We ran r²SCAN+rVV10 on Mo0.75W0.25S2 on SiH and found that its binding energy is 9.94 meV/Å², its spacing is 2.678 Å and its interface dipole is 0.033 eV.